Calculated properties

Calculations on LaIBr (space group P2$_1$/m) with SCAN+rVV10 yield an atomic volume of 36.9 Å3/atom.

With OFR2, we obtain for the point defect Se$_\text{F}$ (site 5 of 6) in AuAs$_2$F$_{12}$ (space group P$\bar{1}$) (1 in 24) (remark: doubtful: it includes the strain energy of another functional's geometry) a substitutional energy of 2.23 eV.

With r2SCAN+rVV10, we obtain for the (100) face of SnNi$_6$Se$_2$ (space group I4mm) (7.3 Å film) (remark: doubtful: it includes the strain energy of another functional's geometry) a surface energy γ of 1.54 J/m2.

Calculations on the neutral point defect v$_\text{In}$ (site 2 of 4) in In$_3$Se$_2$S$_2$ (space group R3m) (28-atom cell, from the pure elements) with vdW-DF2 (remark: doubtful: it includes the strain energy of another functional's geometry) yield a ΔE$_f$ of -0.44 eV.

Calculations on Cu$_3$Co$_7$ (space group P$\bar{6}$m2) with MACE-MPA-0 (machine-learned potential) yield a formation energy per atom of 0.08 eV/atom.

Calculations on a Ti3MoIr(001) slab (space group Cmcm) (8.8-Å-thick slab) with r2SCAN meta-GGA yield a workfunction of 4.52 eV.

Calculations on a neutral Sc vacancy in Y4Sc2O9 (space group C2/m) (30-atom cell) with DD-r2SCANH yield a computed E$_{LUMO}$ − E$_{HOMO}$ of 3.304 eV, a total magnetization of the cell of 1 μB and a highest spin moment of any atom of 0.435 μB.

With vdW-DF3-opt2, we obtain for a (110) film of RhPt2Al3 (about 8 Å thick) a D(E) averaged from about 0.2 eV below to about 0.2 eV above E$_F$ of 0.361 states/eV per atom.